[HSE12s] ordered ZnSn₀.₇₅Si₀.₂₅P₂ in C2: calculated E_g = 1.97 eV
[HSE] Hf3Zr3PdSb2 in P-62m (remark: doubtful: it includes the strain energy of another functional's geometry): formation energy from the elements = -0.72 eV per atom
[GGA-PBEsol] Au₃Ge in Imm2 (remark: without LO-TO splitting): highest-frequency Γ mode without LO–TO splitting = 185 cm⁻¹
[HSE] Ti8C2N3 in C2/m, at 3 GPa: calculated E_g = 0.00 eV
[GGA-PBEsol] GaAl₅As₆ in Pmm2, at 2 GPa: average volume per atom = 22.3 Å^3/atom
[LDA] BNH5Br in Cmc21: average volume per atom = 9.4 Å^3/atom
[Stillinger-Weber (force field)] ordered Cd₀.₁₂₅Hg₀.₈₇₅S₀.₆₂₅Se₀.₃₇₅ in P3m1: K_0 = 61 GPa
[LDA] Bi4S3Te3 in Cm, +3% biaxial strain in the (0001) plane (remark: doubtful: the gap is so narrow that the bands may be inverted): direction-averaged hole mass m_h (harmonic mean) = 0.345 m_e